GdMg11GaSi11O36 (Pm) was studied in DFT (r2SCAN) (remark: the magnetic order is undecided), where its maximum magnetic moment on an individual atom equals 6.82 Bohr magnetons, its magnetic polarization J equals 0.16 T and its energetic preference for ferromagnetism over the lowest-lying alternative ordering equals 0.0 meV per magnetic atom.

Within DFT (PBEsol), N₆Ti₃Zr₂ (C2/m) is found to have a crystal density of 5.63 g/cm³, an energy above the convex hull of competing phases of 53 meV per atom and a total density of states (TDOS) at EF of 0.21 per eV per atom.

Within DFT (r2SCAN), the (01-18) surface of ScZr3C4 (R-3m) is found to have a surface energy σ of 1.66 J/m^2.

Within DFT (r2SCAN), a (213) slab of Rh₂SnZr (I4/mmm) is found to have a surface energy σ of 1.64 J/m^2.

Cl₇RbZr₆ (P3) was studied in r2SCAN+rVV10, where its cell volume per atom equals 25.9 Å³ per atom.

Within DFT (r2SCAN), Pd5AgAu3In (P4/mmm) is found to have a G-modulus of 34 GPa and a tensile modulus of 96 GPa.

Within hybrid DFT (HSE06), CsLi₂O₁₂Si₄Ta (C2) is found to have a calculated band-gap energy of 6.28 eV.

Within DFT (r2SCAN), Al₃Y (P6₃/mmc) is found to have a crystal density of 3.66 g/cm³, an energy above the convex hull of competing phases of 15 meV per atom and a total density of states (TDOS) at EF of 0.24 per eV per atom. In the lab, Al3Y (hexagonal, high-temperature) shows a density of 3.6 g/cm³.

Ba24Mo7PoO48 (P-1) was studied in r2SCANh, where its calculated fundamental gap including spin–orbit effects equals 3.39 eV, its crystal density equals 6.07 g/cm³ and its energy above the convex hull of competing phases equals 22 meV per atom.

Within hybrid DFT (HSE06), ZrSnSeS2 (Pnma) is found to have a calculated band-gap energy of 1.25 eV.

BiKSe₂ (Fd-3m) was studied in DFT (r2SCAN), where its ε_elec from r2SCAN equals 8.47.

A (10-1) slab of CoGe₂Mn (P2₁) was studied in DFT (r2SCAN), where its surface energy σ equals 0.95 J/m^2.

Within hybrid DFT (HSE06), Cu₃P (Pm-3m) is found to have a heat of formation of 0.08 eV per atom. Measurements on Cu3P (P63cm) find a formation enthalpy of -36.2 kcal/mol (298 K).

Na4W5S20 (P1) was studied in the study of doping limits (r2SCAN+rVV10, against HSE06's band edges), where its p-type doping limit above the VBM equals 0.84 eV, its depth of the n-type pinning level below the bottom of the conduction band equals 0.83 eV and its doping limit (lesser of n-type and p-type) equals 0.83 eV.

KO₂Sb (C2/c) was studied in DD-r2SCANH with spin-orbit coupling, where its calculated band-gap energy equals 4.02 eV.

The (0001) surface of FeCo7Cu2Te2 (P3m1) (slab: large) was studied in learned potential, on a structure that it relaxed and DFT didn't, where its machine-learning force field (MLFF) adsorption energy ΔE_ads of H at a geometry relaxed only with the MLFF equals 0.89 eV, its ML-potential ΔE_ads(CO) on the ML-relaxed, not DFT-relaxed, structure equals -0.10 eV and its MLIP adsorption energy of H relative to that of CO (MLIP-relaxed structure, no DFT relaxation) equals 0.99 eV.